rev-vdW-DF2 gives subsurface interstitial H under the Rh(100) surface (the most weakly bound atom of an adsorbed layer of 10.4 H atoms/nm² (6 per cell), with the others left on the surface, most stable site up to 2.15 Å deep) a lowest of three vibrational eigenfrequencies with only the H atom free to move of 568 cm-1, a frequency ν of the second stiffest of the three localized H modes with the host held fixed of 624 cm-1 and a largest of the three hydrogen vibration frequencies in the rigid-lattice approximation of 627 cm-1. r2SCAN meta-GGA gives an extra H atom in amorphous Ru72B28 (in one cell, at the most stable site, with nearby atoms Ru 1.88, Ru 1.91, Ru 1.91, Ru 1.97, Ru 2.29 Å away) (remark: a learned potential made the glass) a vibration frequency of the softest of the three hydrogen modes in a static host of 661 cm-1, a median of the three hydrogen vibration frequencies in the frozen-host approximation of 773 cm-1 and a highest of the three local vibrational mode (LVM) frequencies of H in the frozen host of 907 cm-1.